First-principles data

| Formula | System | Theory | Remark | Result |
|---|---|---|---|---|
| (111)-oriented germanium in which every top surface atom carries one H atom | etch step (*Ge)SiH(OH)2 + H2O(g) → *GeH + SiH(OH)3(g) (H2O breaking the last Si-Ge back bond), 1.25 nm² cell | transition-state theory on rev-vdW-DF2//r²SCAN+rVV10 | r2SCAN+rVV10 missed its lab check on barriers | log10 reaction rate (s⁻¹ per free site, from gas, 1 Torr, 25 °C) -9.6; log10 reaction rate (s⁻¹ per free site, from gas, 1 Torr, 250 °C) -4.6; log10 reaction rate (s⁻¹ per free site, from gas, 1 Torr, 600 °C) -1.8; base-10 logarithm of the first-order rate constant in s⁻¹ for reaction of the adsorbed reactant at 25 °C -5.1; base-10 logarithm of the first-order rate constant in s⁻¹ for reaction of the adsorbed reactant at 250 °C 2.3; base-10 logarithm of the first-order rate constant in s⁻¹ for reaction of the adsorbed reactant at 600 °C 6.2 |
| α-cristobalite SiO₂(101) with a surface NH₂ density of 4.9 nm⁻² | etch step (*O)2SiF2 + H2O(g) → (*O)SiF2(OH) + *OH (H2O breaking the Si-O back bond; once the site has reacted with 1 HF), 1.63 nm² cell | transition-state theory on HSE06-D3(BJ)//r²SCAN+rVV10 | r2SCAN+rVV10 missed its lab check on barriers; the surface is metastable, as it has a lower form | log10 reaction rate (s⁻¹ per free site, from gas, 1 Torr, 25 °C) -13.7; log10 reaction rate (s⁻¹ per free site, from gas, 1 Torr, 250 °C) -7.2; log10 reaction rate (s⁻¹ per free site, from gas, 1 Torr, 600 °C) -3.7; base-10 logarithm of the first-order rate constant in s⁻¹ for reaction of the adsorbed reactant at 25 °C -10.5; base-10 logarithm of the first-order rate constant in s⁻¹ for reaction of the adsorbed reactant at 250 °C -1.3; base-10 logarithm of the first-order rate constant in s⁻¹ for reaction of the adsorbed reactant at 600 °C 3.5 |
| adsorbate-free Si(111)-2×2 with adatoms | reaction Si3H8(g) → Si2H5* + SiH3* (dissociative adsorption; Si2H5 goes to the Si adatom and SiH3 to the Si rest atom) at an adatom and the nearest rest atom (bare Si and bare Si), 1.54 nm² cell | transition-state theory on HSE06-D3(BJ)//r²SCAN+rVV10 | r2SCAN+rVV10 missed its lab check on barriers | log10 reaction rate (s⁻¹ per free site, from the gas, 1 Torr, 400 °C) 2.1; log10 reaction rate (s⁻¹ per free site, from the gas, 1 Torr, 600 °C) 1.8; log10 reaction rate (s⁻¹ per free site, from the gas, 1 Torr, 800 °C) 1.7; log10 reaction rate (s⁻¹ per free site, from the gas, 1 Torr, 1000 °C) 1.7; log10 of the first-order rate constant in s⁻¹ for barrier crossing from the adsorbed state at 400 °C 8.2; log10 of the first-order rate constant in s⁻¹ for barrier crossing from the adsorbed state at 600 °C 9.1 |
| LiF(100) | ligand transfer F* + BBr3 → Br* + BFBr2, which hands Br to a top Li atom (originally bonded to 5 F), 1.18 nm² cell | transition-state theory on RPBE//r²SCAN+rVV10 | r2SCAN+rVV10 missed its lab check on barriers; a lower path may exist; the saddle may be that of another motion | log10 of the rate per empty site in s⁻¹ for gas-phase reactant at 1 Torr crossing the barrier at 150 °C -5.7; log10 of the rate per empty site in s⁻¹ for gas-phase reactant at 1 Torr crossing the barrier at 250 °C -4.3; log10 of the rate per empty site in s⁻¹ for gas-phase reactant at 1 Torr crossing the barrier at 350 °C -3.4 |
| bare (0001) surface of α-Al₂O₃ | etch step Br2(g) → Br (on 1 Al) + Br (on 1 O), with the surface's O-Al formed (Br2 breaking its Br-Br bond), 1.37 nm² cell | transition-state theory on HSE06-D3(BJ)//r²SCAN+rVV10 | not checked against measurements | log10 reaction rate (s⁻¹ per free site, from gas, 1 Torr, 600 °C) 3.7; base-10 logarithm of the first-order rate constant in s⁻¹ for reaction of the adsorbed reactant at 25 °C 6.2; base-10 logarithm of the first-order rate constant in s⁻¹ for reaction of the adsorbed reactant at 250 °C 8.9; base-10 logarithm of the first-order rate constant in s⁻¹ for reaction of the adsorbed reactant at 600 °C 10.3 |
| clean GaP(110) | reaction H2O(g) → OH* + H* (dissociative adsorption; OH goes to the Ga atom and H to the P atom) at two bonded surface atoms (bare Ga and bare P), 1.25 nm² cell | transition-state theory on rev-vdW-DF2//r²SCAN+rVV10 | r2SCAN+rVV10 missed its lab check on barriers | log10 reaction rate (s⁻¹ per free site, from the gas, 1 Torr, 400 °C) -0.9; log10 reaction rate (s⁻¹ per free site, from the gas, 1 Torr, 550 °C) -0.3; log10 reaction rate (s⁻¹ per free site, from the gas, 1 Torr, 700 °C) 0.2; log10 of the first-order rate constant in s⁻¹ for barrier crossing from the adsorbed state at 400 °C 3.2; log10 of the first-order rate constant in s⁻¹ for barrier crossing from the adsorbed state at 550 °C 5.1; log10 of the first-order rate constant in s⁻¹ for barrier crossing from the adsorbed state at 700 °C 6.3 |
| ZrO₂(1̄11) (monoclinic, fluorinated surface, 18.0 F/nm²) | ligand transfer F* + In(CH3)3 → CH3* + InF(CH3)2, which hands CH3 to a top Zr atom (originally bonded to 5 F and 3 O), 1.33 nm² cell | transition-state theory on rev-vdW-DF2//r²SCAN+rVV10 | r2SCAN+rVV10 missed its lab check on barriers; a lower path may exist; the products lie above the transition state; the starting site has a lower form; the surface is metastable, as it has a lower form | log10 of the rate per empty site in s⁻¹ for gas-phase reactant at 1 Torr crossing the barrier at 150 °C -1.8; log10 of the rate per empty site in s⁻¹ for gas-phase reactant at 1 Torr crossing the barrier at 250 °C -1.6; log10 of the rate per empty site in s⁻¹ for gas-phase reactant at 1 Torr crossing the barrier at 350 °C -1.5; log10 of the first-order rate constant in s⁻¹ for reaction of the adsorbed reactant at 150 °C 5.7; log10 of the first-order rate constant in s⁻¹ for reaction of the adsorbed reactant at 250 °C 6.7; log10 of the first-order rate constant in s⁻¹ for reaction of the adsorbed reactant at 350 °C 7.4 |
| Si0.5Ge0.5(100)-(2×1), with one H on each dimer atom | reaction Si-H* + SiCl4 → Si-SiCl3* + HCl (ligand exchange on a hydrogen-ended surface), 1.22 nm² cell | transition-state theory on RPBE//r²SCAN+rVV10 | not checked against measurements; one random arrangement of the alloy | base-10 logarithm of the per-site rate (s⁻¹, per free site) of barrier crossing from the gas at 1 Torr and 100 °C -34.2; base-10 logarithm of the per-site rate (s⁻¹, per free site) of barrier crossing from the gas at 1 Torr and 200 °C -26.5; base-10 logarithm of the per-site rate (s⁻¹, per free site) of barrier crossing from the gas at 1 Torr and 300 °C -21.5; base-10 logarithm of the per-site rate (s⁻¹, per free site) of barrier crossing from the gas at 1 Torr and 400 °C -17.9 |
| (101̄0) face of beta-Si₃N₄ carrying 4.5 NH₂ and 4.5 NH groups per square nanometer | etch step (*N)SiF3 + H2O(g) → *NH + SiF3(OH)(g) (H2O breaking the last Si-N back bond; once the site has reacted with 2 HF; the site also has a dative bond to *NH2), 1.32 nm² cell | transition-state theory on HSE06-D3(BJ)//r²SCAN+rVV10 with a ωB97M-V cluster correction | r2SCAN+rVV10 missed its lab check on barriers; a higher saddle may lie on the way | log10 reaction rate (s⁻¹ per free site, from gas, 1 Torr, 25 °C) -3.3; log10 reaction rate (s⁻¹ per free site, from gas, 1 Torr, 250 °C) -1.2; log10 reaction rate (s⁻¹ per free site, from gas, 1 Torr, 600 °C) -0.1; base-10 logarithm of the first-order rate constant in s⁻¹ for reaction of the adsorbed reactant at 25 °C -2.6; base-10 logarithm of the first-order rate constant in s⁻¹ for reaction of the adsorbed reactant at 250 °C 3.5; base-10 logarithm of the first-order rate constant in s⁻¹ for reaction of the adsorbed reactant at 600 °C 6.7 |
| clean Ge(001)-2×1 | reaction SbH3(g) → SbH2* + H* (dissociative adsorption; SbH2 goes to the Ge atom and H to the Sn atom) at neighbouring atoms of two dimers in one row (bare Ge and bare Sn), 2.56 nm² cell | transition-state theory on RPBE//r²SCAN+rVV10 | r2SCAN+rVV10 missed its lab check on barriers; a barrierless path may exist | base-10 logarithm of the per-site rate (s⁻¹, per free site) of barrier crossing from the gas at 1 Torr and 300 °C -1.2; base-10 logarithm of the per-site rate (s⁻¹, per free site) of barrier crossing from the gas at 1 Torr and 400 °C -0.7; base-10 logarithm of the per-site rate (s⁻¹, per free site) of barrier crossing from the gas at 1 Torr and 500 °C -0.3 |
| NH₂/H-terminated AlN(101̄0), with one NH₂ per surface Al and one H per surface N | reaction N-H* + AlHMe2 → N-AlMe2* + H2 (first ligand exchange), 0.93 nm² cell | transition-state theory on RPBE//r²SCAN+rVV10 | r2SCAN+rVV10 missed its lab check on barriers | base-10 logarithm of the per-site rate (s⁻¹, per free site) of barrier crossing from the gas at 1 Torr and 400 °C -1.3; log₁₀ of the first-order rate constant for reaction from the adsorbed state, in s⁻¹, at 100 °C 3.6; log₁₀ of the first-order rate constant for reaction from the adsorbed state, in s⁻¹, at 200 °C 5.5; log₁₀ of the first-order rate constant for reaction from the adsorbed state, in s⁻¹, at 300 °C 6.8; log₁₀ of the first-order rate constant for reaction from the adsorbed state, in s⁻¹, at 400 °C 7.7 |
| adsorbate-free 4H-SiC(112̄0) | etch step SF6(g) → 4 F (each on 1 Si) + SF2 (on 1 C) (SF6 breaking its S-F bond), 1.07 nm² cell | transition-state theory on RPBE//r²SCAN+rVV10 | not checked against measurements; a spin crossing wasn't calculated | log10 of the rate per empty site in s⁻¹ for gas-phase reactant at 1 Torr crossing the barrier at 25 °C -5.0; log10 of the rate per empty site in s⁻¹ for gas-phase reactant at 1 Torr crossing the barrier at 250 °C -1.6; log10 of the rate per empty site in s⁻¹ for gas-phase reactant at 1 Torr crossing the barrier at 600 °C 0.5 |